gaseous BiMe2, name: dimethylbismuth by PBE0-D3(BJ)//ωB97X-D3(BJ) (remark: not checked against measurements) -> IP_vert 7.20 eV, electron affinity at the fixed neutral geometry 0.73 eV, EA_adiab 0.84 eV, VDE (anion) 0.83 eV
monoclinic HfO₂, Sc-on-Hf substitution (Sc_Hf), net magnetization 2 μB (q = +1), 1 μB (q = 0) by DD-r2SCAN + one-dimensional multiphonon theory with HSE06 coupling (remark: the same atoms are lower as another defect; the carrier changes its orbital on the way; the host also self-traps holes; from an extrapolated curve; such values missed their lab check badly, and real capture can be far faster) -> direct multiphonon hole capture cross-section at 300 K, charge state 0 8.6e-15 cm²
amorphous Ga2O3, O atom (bonded to 3 Ga; 3.05 Å from the defect) at an O vacancy holding two H (charge +2; as one H on metal and a hydroxyl; the missing O was bonded to 3 Ga; nearest metals Ga at 1.8 Å, Ga at 1.8 Å, Ga at 2.6 Å, Ga at 3.1 Å and Ga at 3.5 Å) by LAK on r2SCAN geometries (remark: such values missed their lab check; a learned potential made the glass) -> ¹⁷O C_Q 4.11 MHz
dmap adsorbed on Si-terminated NiSi2(111), dmap: 1-dimethylamino-2-propoxide by rev-vdW-DF2 (remark: this method missed its lab check) -> E_form using CH₄, H₂O, NH₃ and H₂ gases as references 2.63 eV
(2×1) Si(100) with Cl on every dimer atom, one each, etch step (*Ge)SiCl3 + Cl(g) → *Ge• + SiCl4(g) (Cl• breaking the last Si-Ge back bond, from the Si side; once the site has reacted with 2 Cl2; Ge in place of three of the site's Si neighbours), 1.18 nm² surface cell by RPBE//r2SCAN+rVV10 (remark: not checked against measurements; includes the strain of a crowded layer; other bonds change too; without the halogen atom's spin-orbit coupling) -> reaction energy ΔE = E(separated products) − E(separated reactants) -5.86 eV, E(adsorbed products) − E(separated reactants) -5.67 eV
a-InGaZnO (In:Ga:Zn = 3:1:1), O atom (bonded to 3 In and 1 Ga at 2.13 to 2.17 Å), defect-free quenched configuration #1 by LAK on r2SCAN geometries (remark: such values missed their lab check; a learned potential made the glass) -> ¹⁷O C_Q 1.68 MHz
reaction (Cp)* → CHCHCHCHCH* on Si-terminated NbSi2(10-12) by r2SCAN+rVV10//rev-vdW-DF2 (remark: not checked against measurements) -> reaction energy relative to isolated adsorbed species, without coadsorbate interactions -0.26 eV
ordered Hf₀.₅Zr₀.₅O₂ [Pc, monoclinic], Si-on-Hf substitution (Si_Hf), polar orthorhombic phase, Hf and Zr in alternate (001) planes, charge -1, spin 1/2, about C1 symmetry, nucleus: O with 1 Si at 1.70 Å, 1 Hf at 2.11 Å and 1 Zr at 2.26 Å, 1.7 Å from the atom with the most spin by HSE06 -> Fermi contact hyperfine coupling a_iso of ¹⁷O -52.3 MHz, oxygen-17 anisotropic hyperfine constant b, defined by A∥ = a + 2b -7.70 MHz, oxygen-17 quadrupole coupling constant (QCC) 3.20 MHz, electric field gradient asymmetry parameter 0.88, Voronoi spin population of the atom 0.049 electrons, Ns↑ − Ns↓ in the atom's PAW sphere 0.006 electrons
Σ43 (761)[-111] symmetric tilt grain boundary in fcc Ir by LAK + Landauer transport (remark: the same calculation in r2SCAN missed its lab check) -> specific resistance 0.444 fΩ m², mean probability of electron backscattering at the interface 46.8 %, area-normalized Landauer conductance 1.054 ×10¹⁵ S/m²
RbGa₇ [R3̄m, rhombohedral], r2SCAN-relaxed structure by r2SCAN -> average Fermi velocity 6.23 ×10⁵ m/s
O interstitial at the asymmetric Σ75 (3 4̄ 0)/(2 1̄1 10) grain boundary in fcc Cu (misorientation 52.2°), MLIP stability rank 13/96 (rank 1 most stable), solute coverage 1.04 atoms/nm² by PBEsol (remark: not checked against measurements; may depend on the cell's size) -> binding energy relative to the solute's most stable bulk Cu site, negative when bound -1.09 eV
a-InGaZnO (In:Ga:Zn = 4:2:3), O atom (bonded to 2 In, 1 Ga and 1 Zn; 3.75 Å from the defect) at interstitial H (charge +1; as a hydroxyl; nearest metals Zn at 2.3 Å, Zn at 2.4 Å, Zn at 2.4 Å, In at 2.5 Å and Ga at 3.0 Å) by LAK on r2SCAN geometries (remark: such values missed their lab check; a learned potential made the glass; the sign means little, as η is near 1) -> ¹⁷O C_Q 2.56 MHz
reaction H2O* + O* → 2 OH* on Mo(110) precovered with 10.7 O per nm², surface cell area 1.12 nm² by RPBE//rev-vdW-DF2 (remark: the layer has a lower arrangement that the search missed) -> activation energy of the reverse reaction from the separately adsorbed products 0.75 eV, change in apparent activation energy relative to the clean surface, both measured from the gas phase 0.68 eV
bare Ru(0001), reaction HfCp2Cl2 → C10H9Cl2Hf* + H* (by C-H scission; HfCp2Cl2 = dichlorobis(cyclopentadienyl)hafnium) at a full inhibitor layer of acetylacetone (enol) (bound by Hacac → C5H7O2* + ½ H2; 2.5 per nm²), 1.57 nm² cell by r2SCAN+rVV10 (remark: an unconfirmed saddle; the inhibitors move aside, over an unknown barrier) -> Bader partial charge on the reacting Ru atom in the transition-state structure 0.12 e, Bader partial charge on the reacting C atom in the transition-state structure -0.25 e, Bader partial charge on the reacting H atom in the transition-state structure -0.03 e
reaction H₂O + Sn(OH)₃(OSnF(OH)₂) → SnF(OH)₃ + Sn(OH)₄ in aqueous solution, 1 M in pure H2O, no dissociation, no explicit solvent waters by r2SCAN-D4/SMD//B3LYP-D4 (remark: checked against only a few measurements) -> free-energy change ΔG from reactants to products at 25 °C -6.5 kJ mol⁻¹
surface reaction CH₂CHCH₂(ads) + O(ads) → CH₂CHCH(ads) + OH(ads) on Ni(111) by r2SCAN+rVV10//rev-vdW-DF2 (remark: the same calculation in rev-vdW-DF2 missed its lab check) -> transition-state energy relative to the separately adsorbed reactants 1.14 eV